Calculated properties

hydroxylated α-Al$_2$O$_3$(0001) termination with 15.3 μ-OH/nm², W atom (in F4W; bonded to 4 F, and to 3 O of the surface) of the adsorbed product of the step O-H* + O-WF5* → (O)2WF4* + HF (earlier: WF6 binds at O-H and loses F as HF), adsorbate coverage of 0.73 per nm²
functional: PBEsol ΔSCF on r2SCAN+rVV10 geometries
remark: its lab check passed, but had no case like this; its calibration, in a metal, may not carry over; the product may have lower forms; less sure, as electrons probably drifted into a level that the hole pulls down; functionals disagree widely; less sure for a transition metal in a compound
W 4f7/2 binding energy (referenced to the vacuum level of the adsorbate-free surface, calibrated to one measured line): 40.15 eV